| formula | symmetry | case | method | result |
|---|---|---|---|---|
| wurtzite indium antimonide | No. 186 | +1.6% uniaxial strain along [1-100] | DFT-PBE | lowest optical phonon at the zone centre (negative if imaginary) 30.79 cm⁻¹ |
| SnGe | F-43m | - | DFT-r2SCAN | bulk modulus 55 GPa |